Computed values

formula; case; theory; remark; result
gaseous Sc(OH)3; name: trihydroxoscandium; binary-encounter-Bethe (BEB) theory on Hartree-Fock orbitals with an ωB97M-V threshold; "not checked against measurements; Hartree-Fock's electronic state may differ from DFT's"; "rate coefficient for ionization by electron impact (Maxwell–Boltzmann distribution, k_BT_e = 2 eV) 1.1e-16 m³/s; rate coefficient for ionization by electron impact (Maxwell–Boltzmann distribution, k_BT_e = 3 eV) 1.2e-15 m³/s; rate coefficient for ionization by electron impact (Maxwell–Boltzmann distribution, k_BT_e = 5 eV) 8.9e-15 m³/s; rate coefficient for ionization by electron impact (Maxwell–Boltzmann distribution, k_BT_e = 10 eV) 5.2e-14 m³/s"
Si(100)-(2×1):H with one H on each dimer atom; "etch step (*Ge)(*Si)(*SiH)SiF + HF(g) + H2O(g) → (*Si)(*SiH)SiF2 + *GeH + H2O(g) (HF breaking the Si-Ge back bond, with H2O as the proton's relay; Ge in place of one of the site's Si neighbours), 1.18 nm² supercell"; r²SCAN+rVV10; not checked against measurements; "total binding energy of the two co-adsorbed molecules before reaction (negative if bound) -0.91 eV; overall reaction energy, separated reactants to separated products -0.73 eV; energy change from the separated reactants to the products as adsorbed, desorption not included -1.08 eV; energy change on desorption of the gaseous product 0.35 eV"
1:6 reaction of gaseous MoI4 and SiH3Cl yielding one formula unit of solid MoSi2 plus SiI4(g), 3 SiCl2(g) and 9 H2(g); -; CCSD(T) with measured sublimation enthalpies and rev-vdW-DF2's formation energy of the solid; -; reaction enthalpy at 298 K -0.07 eV
threefold-coordinated Si atom with one dangling bond and three C neighbours, near the interface between Al2O3 and 4H-SiC(0001); 0.8 Å into the 4H-SiC from interface 1, the Si face, (0001), of 4H-SiC against Al2O3, total charge 0, reaction: Si• + H2O → Si-OH + H; r²SCAN; "one path at one site in one model; an end point may not be fully relaxed; the path dips below its end; not checked against measurements"; energy of reaction (final minus initial state) -0.49 eV
hydroxylated m-HfO2(-111) with 2.3 terminal and 2.3 bridging OH groups per nm²; "band of the torsion of OH bonded to Hf (mixed with the Hf-O stretch of OH bonded to Hf; one mode per cell) at the reacting site before the step OH* + CF3COOH → O2CCF3* + H2O, 1.3 nm² surface cell"; r²SCAN+rVV10; -; portion of the band attributable to the stated motion 64 %
CH3CCH2* → CH3CCH* + H* on Mo(110); -; r²SCAN+rVV10//rev-vdW-DF2; not checked against measurements; ΔE_r (each adsorbed species calculated separately) -1.29 eV
an isolated pair of neutral Sc and Tc atoms; lowest electronic state found, relative to the separate atoms; scalar-relativistic LDA; not checked against measurements; "interaction energy at a separation of 0.6 Å 881.3 eV; interaction energy at a separation of 0.7 Å 515.9 eV; interaction energy at a separation of 0.8 Å 294.7 eV; interaction energy at a separation of 0.9 Å 169.7 eV; interaction energy at a separation of 1 Å 99.06 eV; interaction energy at a separation of 1.1 Å 57.52 eV"
low-density a-InGaZnO4 (ρ = 4.75 g/cm³); "O atom (bonded to 2 In and 1 Ga; to 2 In and 2 Ga without the defect; 1.58 Å from the defect) at interstitial H (charge -1; as a hydroxyl; nearest metals Ga at 2.4 Å, In at 2.5 Å, In at 2.6 Å, In at 2.8 Å and Ga at 3.0 Å)"; LAK on r²SCAN geometries; "such values missed their lab check; a learned potential made the glass; it may ionize in a larger cell; metals trap two of the electrons, and in HSE06 such forms are almost never as stable as charge +1"; ¹⁷O quadrupole coupling constant (C_Q) 4.15 MHz
amorphous SiO2 surface with an OH density of 4.1 nm⁻²; "reaction O-H* + AlMe2(OiPr) → O-AlMe2* + iPrOH (AlMe2(OiPr) = isopropoxodimethylaluminium) at a full inhibitor layer of bis(dimethylamino)dimethylsilane (bound by SiMe2(NMe2)2 + H* → SiC4H12N* + C2H7N; 2.1 per nm²), at a gas pressure of 10 Pa, in a 1.45 nm² simulation cell"; transition-state theory on ωB97M-V//r²SCAN+rVV10; "not checked against measurements; from a constrained structure, not a true saddle; one patch of a glass that a learned potential made; the slab has a lower form; the top may be a constrained point on the way into the layer; with estimated vibrations"; "Arrhenius activation energy for reaction from the adsorbed state (250 °C) 0.62 eV; log10(k/s⁻¹) from the adsorbed state at 250 °C 7.1; log10 of the backward rate constant (s⁻¹) at 250 °C 6.7; log10 of the fraction of impinging molecules that react at 250 °C -1.0"
amorphous In-Ga-Zn-O (In:Ga:Zn = 1:3:6); "Zn atom (bonded to 4 O; 3.05 Å from the defect) at an O vacancy holding one H (charge -1; as H on metal; the missing O was bonded to 1 Ga and 3 Zn; nearest metals Ga at 1.7 Å, Zn at 2.0 Å, Zn at 2.7 Å, Zn at 3.1 Å and Zn at 3.2 Å)"; r²SCAN; "not checked against measurements; a learned potential made the glass; it may ionize in a larger cell; metals trap two of the electrons, and in HSE06 such forms are almost never as stable as charge +1; without the cell's charged background, about 0.2 eV higher per unit of positive charge; with the core hole its sign may differ"; "ΔE_B(Zn 1s, initial state) with respect to the pristine-film Zn average -0.33 eV; initial-state Zn 1s core-level binding energy shift relative to the same atom in the defect-free structure -0.23 eV"
reaction Ta(cyclo[CCHCHCHCH])* → Ta* + cyclo[CCHCHCHCH]* on N-terminated ε-TaN(10-11); -; harmonic transition-state theory on rev-vdW-DF2; "this method missed its lab check on barriers; a much lower path may exist"; "log10(k_1/s⁻¹), forward step, T = 200 °C -12.8; log10(k_1/s⁻¹), forward step, T = 300 °C -8.2; log10(k_1/s⁻¹), forward step, T = 400 °C -4.9; log10(k_rev/s⁻¹) at 300 °C, per site at unit coverages 0.7"
amorphous Si42C10O64 cell representing H-free SiOC with 9 at.% C; reaction Si-O + H2O → Si-OH + H-O of one molecule with one Si-O bond, one bond selected for low E_TS, r = 1.67 Å, CN(attacked Si) = 4 O, CN(leaving O) = 2 Si, θ(Si–O–Si) = 133°; PBE0-D3(BJ) on r²SCAN+rVV10 geometries; "the same calculation in r2SCAN+rVV10 missed its lab check on reaction energies; the glass is a bond-switching model"; ΔE_rxn (vs. free molecule + empty glass, negative = favourable) -1.70 eV